Computed values

## CoPtSi2Zr2 in C2/m
PBEsol results
remark: without LO-TO splitting
top zone-centre optical mode: 405 cm^-1

## C4H12F4O2S2Sn2 in P-1, at p = 3 GPa
r²SCAN+D3(BJ) results
remark: without LO-TO splitting
top zone-centre optical mode: 3215 cm^-1

## Al3Pd5 in Cmmm
PET-MAD-S 1.6 (machine-learned potential) results
remark: without LO-TO splitting
top zone-centre optical mode: 355 cm^-1

## IrS4Tl4 in C2/m
r2SCAN results
remark: without LO-TO splitting
top zone-centre optical mode: 335 cm^-1

## AuCu6In in P-6m2
PET-OMat-S (machine-learned potential) results
remark: without LO-TO splitting
top zone-centre optical mode: 214 cm^-1

## AuMo in Pm-3m
EAM (force field) results
remark: without LO-TO splitting
top zone-centre optical mode: 153 cm^-1

## AlB4Mn2W in Pmmm
HSE12s results
remark: doubtful; without LO-TO splitting
top zone-centre optical mode: 867 cm^-1

## Nb4Pt3Rh in Pmmm
HSE06 results
remark: without LO-TO splitting
top zone-centre optical mode: 255 cm^-1